First-principles data

- an isolated pair of neutral Rb and Hf atoms, lowest electronic state found: scalar-relativistic r2SCAN highest occupied molecular orbital (HOMO) energy at r = 0.35 Å -2.68 eV, highest occupied molecular orbital (HOMO) energy at r = 0.4 Å -3.28 eV, highest occupied molecular orbital (HOMO) energy at r = 0.45 Å -4.05 eV, highest occupied molecular orbital (HOMO) energy at r = 0.5 Å -3.97 eV, highest occupied molecular orbital (HOMO) energy at r = 0.6 Å -3.70 eV, highest occupied molecular orbital (HOMO) energy at r = 0.7 Å -3.68 eV
- free pair of neutral calcium and platinum atoms, lowest-energy electronic solution found: scalar-relativistic r2SCAN highest occupied molecular orbital (HOMO) energy at r = 0.3 Å -4.80 eV, highest occupied molecular orbital (HOMO) energy at r = 0.35 Å -4.55 eV, highest occupied molecular orbital (HOMO) energy at r = 0.4 Å -4.26 eV, highest occupied molecular orbital (HOMO) energy at r = 0.45 Å -2.51 eV, highest occupied molecular orbital (HOMO) energy at r = 0.5 Å -2.19 eV, highest occupied molecular orbital (HOMO) energy at r = 0.6 Å -2.81 eV
- free pair of neutral calcium and niobium atoms, lowest-energy electronic solution found: scalar-relativistic r2SCAN highest occupied molecular orbital (HOMO) energy at r = 2 Å -3.51 eV, highest occupied molecular orbital (HOMO) energy at r = 2.2 Å -3.46 eV, highest occupied molecular orbital (HOMO) energy at r = 2.4 Å -3.47 eV
- free pair of neutral aluminum and selenium atoms, lowest-energy electronic solution found: scalar-relativistic r2SCAN highest occupied molecular orbital (HOMO) energy at r = 0.5 Å -1.42 eV, highest occupied molecular orbital (HOMO) energy at r = 0.7 Å -2.28 eV, highest occupied molecular orbital (HOMO) energy at r = 0.8 Å -2.77 eV, highest occupied molecular orbital (HOMO) energy at r = 0.9 Å -3.06 eV, highest occupied molecular orbital (HOMO) energy at r = 1 Å -3.33 eV, highest occupied molecular orbital (HOMO) energy at r = 1.1 Å -3.67 eV
- an isolated pair of neutral Sr and Y atoms, lowest electronic state found: scalar-relativistic r2SCAN highest occupied molecular orbital (HOMO) energy at r = 1.3 Å -3.40 eV, highest occupied molecular orbital (HOMO) energy at r = 1.4 Å -3.22 eV, highest occupied molecular orbital (HOMO) energy at r = 1.5 Å -3.17 eV, highest occupied molecular orbital (HOMO) energy at r = 1.6 Å -2.96 eV, highest occupied molecular orbital (HOMO) energy at r = 1.8 Å -2.43 eV, highest occupied molecular orbital (HOMO) energy at r = 2 Å -2.26 eV
- free pair of neutral aluminum and scandium atoms, lowest-energy electronic solution found: scalar-relativistic r2SCAN highest occupied molecular orbital (HOMO) energy at r = 0.45 Å -6.16 eV, highest occupied molecular orbital (HOMO) energy at r = 0.5 Å -5.93 eV, highest occupied molecular orbital (HOMO) energy at r = 0.6 Å -4.84 eV, highest occupied molecular orbital (HOMO) energy at r = 0.7 Å -3.71 eV, highest occupied molecular orbital (HOMO) energy at r = 0.8 Å -2.82 eV, highest occupied molecular orbital (HOMO) energy at r = 0.9 Å -3.36 eV
- an isolated pair of neutral Ne and Ga atoms, lowest electronic state found: scalar-relativistic r2SCAN highest occupied molecular orbital (HOMO) energy at r = 0.15 Å -2.09 eV, highest occupied molecular orbital (HOMO) energy at r = 0.2 Å -2.48 eV, highest occupied molecular orbital (HOMO) energy at r = 0.25 Å -2.76 eV, highest occupied molecular orbital (HOMO) energy at r = 0.3 Å -2.01 eV, highest occupied molecular orbital (HOMO) energy at r = 0.35 Å -2.21 eV, highest occupied molecular orbital (HOMO) energy at r = 0.4 Å -2.69 eV
- free pair of neutral argon and ruthenium atoms, lowest-energy electronic solution found: scalar-relativistic r2SCAN highest occupied molecular orbital (HOMO) energy at r = 0.25 Å -5.63 eV, highest occupied molecular orbital (HOMO) energy at r = 0.3 Å -4.89 eV, highest occupied molecular orbital (HOMO) energy at r = 0.35 Å -5.68 eV, highest occupied molecular orbital (HOMO) energy at r = 0.4 Å -5.41 eV, highest occupied molecular orbital (HOMO) energy at r = 0.45 Å -6.03 eV, highest occupied molecular orbital (HOMO) energy at r = 0.5 Å -6.08 eV